DFT results

Hf3 S8 Sr2 [C2/m, no. 12], Br-for-S substitution (site 1 of 3), 1 out of 16 by hybrid DFT (HSE06) => calculated widest band gap in the vicinity of the Fermi level 2.598 eV, calculated energy separation between the highest filled and lowest empty states 0.000 eV
La1 Pd7 [Fm-3m, no. 225], neutral La vacancy, periodic cell with 32 atoms by r2SCAN+SOC (remark: doubtful) => near-Fermi-level density of states (DOS, window half-width ≈ 0.4 eV) 1.135 states/eV per atom
Ba1 Ga2 Ir1 Pt1 [P4/nmm, no. 129] by r2SCAN-L (remark: doubtful: it includes the strain energy of another functional's geometry) => formation energy per atom -0.73 eV per atom
TiS2 [C2/m], sheet, 1 layer by r2SCAN+D3(BJ) => electron affinity χ 5.77 eV
Au1 In4 Pd1 Sr2 [Amm2, no. 38], (010) slab, 6.8-Å-thick slab by DFT (PBEsol) => calculated Eg 0.00 eV
B2 P1 Sb1 [R3m, no. 160], (11-20) slab, 8.6-Å-thick slab by DFT (PBEsol) => ionization potential 5.00 eV
Au2 Bi1 Sr2 [Cmmm, no. 65] by DFT (PBEsol) => B0 48 GPa
La3 O12 Ti4 [Amm2, no. 38], neutral La vacancy (site 1 of 3), 38-atom host supercell, chemical potentials taken from the elemental phases by hybrid DFT (HSE06) (remark: doubtful: it includes the strain energy of another functional's geometry) => formation enthalpy 7.36 eV
Co2 Fe3 Pt1 [P-3m1, no. 164], (10-10) slab, 3.5-Å-thick slab by DFT (r2SCAN) => γ_surf 2.31 J m-2
Cs1 F2 H4 K5 [C2/m, no. 12] by PET-MAD-S 1.6 (machine-learned potential) => formation energy per atom -1.15 eV per atom
CsCl2 [C2/m], (010) surface, 9.4 Å film by HSE03 (remark: doubtful: it includes the strain energy of another functional's geometry) => γ_surf 0.22 J m-2
Si1 Zr8 [I4/mmm, no. 139], (001) slab, 8.4-Å-thick slab by DFT (r2SCAN) => E_vac − EF 3.66 eV
ordered ZnS0.25Te0.75 [I-42m, no. 121] by HSE12s (remark: doubtful: differences from other cells or methods may come from unequal k-meshes, smearings or other settings) => calculated Eg 2.28 eV
La4 P1 Te3 [C2/m, no. 12] by DFT (PBEsol) => near-Fermi-level density of states (DOS, window half-width ≈ 0.4 eV) 0.541 states/eV per atom
Ag5 Cu4 [P31m, no. 157] by DFT (r2SCAN) => lattice parameter a 4.836 Å, lattice constant c 6.607 Å
ScRhCuAl [F-43m], (110) surface, 6.5 Å film by DFT (PBEsol) => near-Fermi-level density of states (DOS, window half-width ≈ 0.2 eV) 0.624 states/eV per atom